Task: estimate the PBEsol + harmonic transition-state theory on rescaled r2SCAN geometries and vibrations result for N interstitial migration in molybdenum hemicarbide (space group Pbcn) (N on the C site with that atom kicked out in the ground state, along the fastest diffusion direction, [001]) (remark: not checked against measurements; the lowest interstitial has a host atom off its site, which may take a high barrier to reach; in the undisturbed crystal it would dissolve less, bind to vacancies more strongly and perhaps move faster; one saddle of the network is mostly a move of host atoms, with an assumed prefactor; most of the impurity would be trapped at vacancies, so a measured diffusivity would be lower; reaching this path from the most stable site may cost more).
Answer: log10 of the diffusivity in m²/s (100 °C) -29.4, log10 of the diffusivity in m²/s (400 °C) -19.2, log10 of the diffusivity in m²/s (800 °C) -14.5, activation energy of diffusion (Arrhenius slope at 400 °C) 1.69 eV and log10 of the diffusion prefactor D0 in m²/s (400 °C) -6.5